DFT results

HgS2Sr (space group #58) was studied in r2SCAN, where its volume equals 28.2 Å³ per atom.
Within r2SCAN, Al2MnRh (space group #123) is found to have a volume of 13.5 Å³ per atom.